r2SCAN meta-GGA gives Ga4NPAs2 (space group I-42m) a bulk modulus of 94 GPa. PET-OMAD-S (machine-learned potential) predicts that orthorhombic Pb3ZnSSe3 (space group Amm2) has a bulk modulus of 38 GPa. DFT (PBEsol) predicts that rhombohedral intermetallic SrAgIn2 (space group R-3m) has a bulk modulus of 41 GPa. SevenNet-0 (machine-learned potential) gives monoclinic CuHg2GaTeS3 (space group Cm) a bulk modulus of 50 GPa.